Calculated properties

F₆SnZr in P2/c, #13, 2D slab, thickness 1 layer by rev-vdW-DF2 → hole mass (harmonic mean over directions) 3.740 m_e